Simulation summary

crystal & case & theory & remark & ionization energy at the positive polar face [eV] & ionization energy of the negative polar surface [eV] & electron affinity of the positive polar surface [eV] & E$_{vac}$ − E$_{CBM}$ at the negative polar face [eV] & calculated band gap E$_g$ (counting any surface states) [eV] \\
\hline
a free-standing (0001) film of 2 cation layers cut from wurtzite (P63mc) GaN & bare, faces named by its polarization as cut & r2SCAN+rVV10 & not checked against measurements; the film left that phase as it relaxed, and what it became depends on the search; the k-mesh can miss a band edge & 5.73 & 5.73 & 2.77 & 2.77 & 2.96 \\